formula & space group & case & functional & remark & result \\
\hline
bare Si(100) slab with p(2×2) dimer buckling & - & S atom (in FS; bonded to F, and to Si of the surface) of reacted SF4 (split into FS (on Si) and 3 × F (on Si)), θ = 0.85 nm⁻² & HSE06 ΔSCF on r²SCAN+rVV10 geometries & its lab check passed, but had no case like this; other products may be lower; less sure, as electrons probably drifted into a level that the hole pulls down & core-level S 2p3/2 binding energy (from the vacuum level of the adsorbate-free surface, calibrated to one measured line) 168.21 eV \\
near-interface V_O for SiO$_{2}$ on the polar c-plane faces of 4H-SiC & - & 4.0 Å inside the amorphous SiO$_{2}$ layer from interface 1, which it forms with the Si face ((0001)) of 4H-SiC, at a site with 2 bonds to Si & hybrid DFT (HSE06) & one site in one model & net spin moment (charge state +2) 0.00 μB; shortest distance across the vacancy, Si-Si (charge state +2) 4.79 Å \\
random fcc Cu$_{0.75}$Zn$_{0.25}$ alloy sheared on (111) by half of 1/6[11$\bar{2}$] & - & no solute redistribution & RPBE on r²SCAN geometries & not checked against measurements & generalized stacking fault energy 119 mJ/m² \\
alpha-germanium & - & substitutional Au atom, N$_{defect}$ = 1e20 cm^-3, charge state -1, free-carrier scattering omitted & HSE06 (partly with r²SCAN force constants) + T-matrix and Boltzmann transport & the same calculation in r2SCAN missed its lab check on dopants that give free carriers; rough, as its electronic state depends on the k-points; the force constants are rough & lattice thermal conductivity at 300 K (with only the defect's mass change) 43.1 W/(m K); lattice thermal conductivity at 300 K (with only the defect's force-constant change) 26.6 W/(m K) \\
monoclinic (P21/c) ZrO2 with La on 6.25% of the cation sites and compensating vacancies on 1.56% of the O sites & - & clamped to the polar phase's (001) plane at +1% biaxial strain, in its own lowest orientation, one quasi-random Zr30La2O63 cell & r²SCAN+rVV10 & - & effective coordination number of La 6.2; mean bond length of La 2.373 Å; effective coordination number of Zr 6.6; mean bond length of Zr 2.150 Å; effective coordination number of O 3.4; mean bond length of O 2.155 Å \\
cobalt disilicide & Fm$\bar{3}$m & fluorite structure, equibiaxial tensile strain in the (111) plane, relaxed along the plane normal & DFT (r2SCAN) & not checked against measurements; in r2SCAN an instability sets in before the peak & ideal biaxial strength (first peak of the true stress) 33.3 GPa; engineering biaxial strain at the peak stress 18 %; ratio of the ideal strength to the biaxial modulus 0.091 \\
amorphous In$_{2}$O$_{3}$ & - & O atom (bonded to 4 In at 2.04 to 2.29 Å), defect-free, melt-quenched sample 1 & LAK on r²SCAN geometries & such values missed their lab check; a learned potential made the glass & quadrupole coupling C_Q of ¹⁷O -3.66 MHz \\
the gas-phase dissociative ionization e⁻ + RuF2 → RuF + F⁺ + 2 e⁻ & - & - & B2GP-PLYP-D3(BJ)//ωB97X-D3(BJ) & not checked against measurements & thermochemical threshold energy at 0 K 22.56 eV \\